compound; case; theory; remark; E_rel of the parent crystal (reference: bulk monoclinic P21/c) [meV per cation]
a free-standing (111) film of 5 cation layers cut from polar orthorhombic (Pca21) Hf0.5Zr0.5O2; polar axis c, Hf and Zr in alternate planes, with 2 × (OH⁻ added on the positive face and H⁺ added on the negative face) per 45 Å² cell; LDA on r2SCAN+rVV10 geometries; not checked against measurements; 43.3